Computed values

## La-substituted HfO2 in the tetragonal P42/nmc structure (12.5% of cation sites, filled layer by layer in adjacent planes normal to the polar phase's c axis) with charge-balancing vacancies on 3.12% of the O sublattice, Hf28La4O62 cell at its equilibrium lattice parameters
r2SCAN+rVV10 results
remark: the tetragonal cell is distorted, and is tetragonal only on average
volume per cation: 34.25 Å^3

## reaction Ru(EtCp)(dmpd)* + H* → Ru(dmpd)* + EtCpH* on Ru(10-11), EtCpH: 1-ethylcyclopentadiene, dmpd: 2,4-dimethylpentadienyl
harmonic transition-state theory on optB88-vdW//rev-vdW-DF2 results
remark: the same calculation in rev-vdW-DF2 missed its lab check on barriers; the path may rise further; only an estimate, as no saddle converged
log10 of the forward rate coefficient in s⁻¹ per surface site at 200 °C, for unit coverages of the reactants: 0.8
log10 of the forward rate coefficient in s⁻¹ per surface site at 300 °C, for unit coverages of the reactants: 3.1
log10 of the forward rate coefficient in s⁻¹ per surface site at 400 °C, for unit coverages of the reactants: 4.7
log10(k_rev/s⁻¹) at 300 °C, per site at unit coverages: -19.0

## adlayer of atomic Zr on Al-terminated D023-ZrAl3(110), simulation cell of 1.47 nm² in the surface plane
rev-vdW-DF2 results
electron work function at a surface coverage of 0.7 nm⁻²: 3.79 eV
average QTAIM (Bader) charge per adsorbate at 0.7 nm⁻²: 0.57 e
electron work function at a surface coverage of 9.5 nm⁻²: 3.95 eV
average QTAIM (Bader) charge per adsorbate at 9.5 nm⁻²: 0.36 e
electron work function at a surface coverage of 10.9 nm⁻²: 3.91 eV
average QTAIM (Bader) charge per adsorbate at 10.9 nm⁻²: 0.30 e

## gas-phase dissociative ionization e⁻ + SeH(hmds) → Se(hmds)⁺ + H + 2 e⁻, hmds: bis(trimethylsilyl)amido
PBE0-D3(BJ)//ωB97X-D3(BJ) results
remark: not checked against measurements; a ground state's spin is unsure
thermochemical onset at 0 K: 10.02 eV

## H interstitial near the interfaces of a HfO2/SiO2/Si(110) gate stack, 0.1 Å into the Si from interface 1, the upper (110) face of Si against SiO2, bonded to 1 O at charge +1, bonded to 1 Si at charge -1
r²SCAN results
remark: one site in one model; its rebonding leaves an atom further out short of a bond; its depth differs with its charge; the same calculation in HSE06 missed its lab check
effective correlation energy U_eff at charge state 0: -0.01 eV

## Si2N2O in Cmc21, C on N's site next to a vacancy of O, in its lowest form at each charge
DD-r2SCAN results
remark: not checked against measurements
minimum principal component of the elastic dipole tensor, charge state -1, Fermi level at the valence band maximum (positive for expansion): -12.7 eV
P2 (principal elastic dipole components ordered P1 ≤ P2 ≤ P3, positive = expansive), q = -1, EF = E_VBM: 1.5 eV
P1 in the -1 charge state for EF = Ev (elastic dipole principal values ordered P1 ≥ P2 ≥ P3, positive for dilatation of the crystal): 5.5 eV

## α-AlF3(01-12) at its sixfold site, reaction Al* + CH3CN(g) → Al(CH3CN)* at a top Al atom (originally bonded to 6 F), 1.92 nm² cell
r2SCAN+rVV10 results
remark: not checked against measurements; a state may be metastable
ΔE_uptake of the ligand: -1.68 eV

## loss of one H atom from adsorbed CH3CH(CH2)NCHCHNCH(CH3)CH3 to the surface, forming CH3CH(CH3)NCHCHNC(CH2)CH3* and H*, on Al-terminated NiAl(100)
harmonic transition-state theory on RPBE//rev-vdW-DF2 results
lg(k_fwd/s⁻¹) at 200 °C: 5.2
lg(k_fwd/s⁻¹) at 300 °C: 6.5
lg(k_fwd/s⁻¹) at 400 °C: 7.5
log10(k_rev/s⁻¹) at 300 °C, per site at unit coverages: 7.0

## H interstitial defect near the Al2O3–Al0.25Ga0.75N(0001) interface, z = 4.8 Å into the a-Al2O3 from interface 1, Al0.25Ga0.75N Ga face (0001) against amorphous Al2O3, coordination 1 O (q = +1) and 1 Al (q = -1)
r²SCAN results
remark: one site in one model; the H stays a proton, with its electrons on the stack's own atoms; the same calculation in HSE06 missed its lab check
effective correlation energy U_eff at charge state 0: -2.79 eV

## NiCl2 on Cl-precovered (5.7 nm⁻²) Ni-terminated δ-Ni2Si(100), b<a<c, simulation cell of 1.05 nm² in the surface plane
optB88-vdW//rev-vdW-DF2 results
remark: the same calculation in rev-vdW-DF2 missed its lab check on clean surfaces; an adsorbed state may be short-lived; it may split as it lands
chemisorption or physisorption energy (negative if bound): -3.18 eV
ΔE_ads relative to the clean surface (positive = weaker adsorption): 0.60 eV

## clean GaAs(110) surface, surface As atom (bonded to 3 Ga, and to Ti of the adsorbate; 0.4 Å below the adsorbate-free surface's top heavy atom) beside intact adsorbed TiCl4, coverage 0.74 × 10¹⁴ cm⁻²
PBEsol ΔSCF on r2SCAN+rVV10 geometries results
remark: its lab check passed, but had no case like this
arsenic 3d5/2 core-electron binding energy shift (ΔCEBE) from the same level in the substrate: 0.13 eV

## hydroxylated anatase TiO2(001) surface with a terminal OH density of 4.7 nm⁻², reaction O-H* + TiCp(NMe2)3 → O-Ti(NMe2)3* + CpH (first ligand exchange), 1.28 nm² slab cell
rev-vdW-DF2//r2SCAN+rVV10 results
remark: not checked against measurements; charge probably enters the slab's conduction band, so it's sensitive to the k-mesh and method
ΔE_ads before reaction (negative if bound): -0.63 eV

## hydroxylated hexagonal La2O3(0001), with 10.0 OH per nm², surface O atom (bonded to H and 3 La; 0.3 Å below the adsorbate-free surface's top heavy atom; one of 2 alike) beside reacted SiCl4 (split into Cl3Si (on O) and Cl (on La)), coverage 0.83 per nm²
r2SCAN ΔSCF on r2SCAN+rVV10 geometries results
remark: its lab check passed, but had no case like this; one of several forms of this termination; the surface is metastable, as it has a lower form; other products may be lower; a little less sure, as it converged slowly
O 1s binding energy (referenced to the vacuum level of the adsorbate-free surface, calibrated to one measured line): 534.18 eV

## α-Al2O3(0001) hydroxylated to 15.3 bridging OH/nm², reaction O-SiHCl2* + H2O → O-SiHCl(OH)* + HCl (co-reactant's ligand exchange; following O-H* + SiHCl3 → O-SiHCl2* + HCl; the grafted Si is bonded to one O of the surface), periodic cell with a 1.37 nm² cross section
HSE06-D3(BJ)//r2SCAN+rVV10 results
calculated energy gap of the unreacted thin slab including surface states: 6.11 eV
ε_HOMO of the starting slab relative to the vacuum level: -7.08 eV
slab LUMO energy relative to vacuum before the reaction step: -0.97 eV
calculated thin-slab Eg including surface states after reaction and desorption of any gaseous byproduct: 6.08 eV
E_HOMO (slab, vs. vacuum, after reaction, any gas product removed): -7.19 eV
lowest unoccupied orbital energy of the slab on the vacuum scale after the step, once any gaseous product has left: -1.10 eV

## bond-breaking step that turns adsorbed SiHCl into adsorbed SiH plus chlorine adatom on Si/Ti-terminated Ti5Si3(0001)
RPBE//rev-vdW-DF2 results
remark: not checked against measurements; the program warned about an electronic state
ΔrE for separately adsorbed species: -0.89 eV

## HfSiO4 in I41/amd, N on O's site next to Si on Hf's site, charge -2, spin 1/2, about C1 symmetry, nucleus: Hf with 7 O at 2.12 to 2.29 Å and 1 N at 2.15 Å, 3.05 Å from the atom with the most spin
r2SCAN on HSE06 geometries results
remark: the isotropic part lacks core polarization
¹⁷⁷Hf isotropic hyperfine parameter a_iso: 7.69 MHz
¹⁷⁷Hf dipolar HFC A_dip (A∥ = A_iso + 2A_dip): -0.24 MHz